Sr4N2HBr (R-3m) | r2SCAN meta-GGA | average volume per atom: 22 Å3/atom
PbB2Te4 (I422) | AM05 | calculated direct gap Eg,dir: 1.056 eV
Bi2Sb4O8BrCl (No. 139) | DFT (PBEsol) | hole eff. mass (directional harmonic avg.): 0.713 mₑ | Hill-averaged shear modulus GH: 39.32 GPa | E_Hill: 100.8 GPa | stiffness matrix element C11: 211.9 GPa | stiffness matrix element C12: 45.07 GPa
SrB2PbS6 (No. 148) | r2SCAN meta-GGA | calculated direct gap Eg,dir: 0.673 eV
TmAgTe2 (P-421m) | DFT (PBEsol) | magnetization M: 0.4 Bohr magnetons per atom
HfGeN2O (No. 107) | r2SCAN meta-GGA | average volume per atom: 15 Å3/atom
Ni2Au3CuSn6 (No. 162), -0.5% (0001) biaxial strain | DFT (PBEsol) (remark: doubtful: the average over energy may be far from the value at the Fermi level itself, and can even change the other way) | mean density of states in a window of roughly ±0.4 eV centred on EF: 0.384 states/eV per atom
Al5GaAs5Se (No. 1) | DFT (PBEsol) | average volume per atom: 18 Å3/atom
MnCo5P (No. 123) | MACE-MPA-0 (machine-learned potential) (remark: without LO-TO splitting) | top zone-centre optical mode: 381 1/cm
K2Ca2SbBi (No. 99) | BLYP | average volume per atom: 42 Å3/atom
epsilon-Au3In, +1.5% shear, axes [010] and [100] | DFT (PBEsol) | mean density of states in a window of roughly ±0.2 eV centred on EF: 0.304 states/eV per atom | elastic strain energy: 0.516 meV/atom | shear stress τ: 0.537 GPa
KMnCl3 (Pm-3m), at 4 GPa | DD-r²SCANH | maximum local spin moment: 4.525 Bohr magnetons [observed: KMnCl3 (orthorhombic, Pnma) at ambient pressure: ordered moment = 3.78 μB (for Mn, 1.4 K)]